Computed values

an O vacancy holding two H in amorphous In-Ga-Zn oxide (In:Ga:Zn = 4:2:3), mean over sites by HSE06 + transition-state theory with r²SCAN prefactors (remark: a learned potential made the glass; not checked against measurements; in r2SCAN it would probably ionise first at some sites; leaves out hops that are too fast for the theory, which lowers the mean) -> log10 k_hop(400 °C) in s⁻¹, minimum-Ea H migration between metal cations, defect charge 0 7.8
interstitial O in amorphous In-Ga-Zn oxide (In:Ga:Zn = 1:3:6), mean over sites by HSE06 + transition-state theory with r²SCAN prefactors (remark: a learned potential made the glass; not checked against measurements; it may sooner change its charge at most sites; a lower hop is often missed) -> log10 of the per-second rate at which the O–O bond moves to another pair of O by its lowest-barrier path, charge state 0, at 100 °C -6.3, log10 of the per-second rate at which the O–O bond moves to another pair of O by its lowest-barrier path, charge state 0, at 250 °C -0.8, log10 of the per-second rate at which the O–O bond moves to another pair of O by its lowest-barrier path, charge state 0, at 400 °C 2.2
interstitial hydrogen in amorphous indium magnesium oxide (In:Mg = 5:1), mean across sites by HSE06 (relaxed in HSE06) + transition-state theory with r²SCAN prefactors (remark: a learned potential made the glass; not checked against measurements; in r2SCAN it would probably ionise first at some sites; leaves out hops that are too fast for the theory, which lowers the mean) -> log10 k_hop(100 °C) in s⁻¹, minimum-Ea H migration between metal cations, defect charge -1 3.0, log10 k_hop(250 °C) in s⁻¹, minimum-Ea H migration between metal cations, defect charge -1 5.8, log10 k_hop(400 °C) in s⁻¹, minimum-Ea H migration between metal cations, defect charge -1 7.3
an O vacancy holding one H in amorphous Sn-Zn oxide (Sn:Zn = 1:1), mean over sites by HSE06 + transition-state theory with r²SCAN prefactors (remark: a learned potential made the glass; not checked against measurements; only 4 of 12 sites gave a value) -> log10 k_hop(100 °C) in s⁻¹, minimum-Ea H migration between metal cations, defect charge +1 -2.1, log10 k_hop(250 °C) in s⁻¹, minimum-Ea H migration between metal cations, defect charge +1 2.2, log10 k_hop(400 °C) in s⁻¹, minimum-Ea H migration between metal cations, defect charge +1 4.6